{"compound": "Zr₃PbSrO₈", "space_group": "Cm", "method": "r2SCAN+rVV10", "remark": "doubtful", "hole effective mass m_h* harmonically averaged over directions [m0]": 1.428}
{"compound": "C₂N₂Te₃", "space_group": "Pnma", "system": "+3.6% biaxial strain in the (100) plane", "method": "mTASK", "remark": "doubtful", "hole effective mass m_h* harmonically averaged over directions [m0]": 1.338}
{"compound": "wolframite-type gallium orthoniobate", "method": "TPSS", "remark": "doubtful", "hole effective mass m_h* harmonically averaged over directions [m0]": 2.096}
{"compound": "MgCaRb₂Sb₂", "space_group": "P4̄m2", "system": "+0.5% uniaxial strain along [001]", "method": "HSE06", "remark": "doubtful", "hole effective mass m_h* harmonically averaged over directions [m0]": 0.792}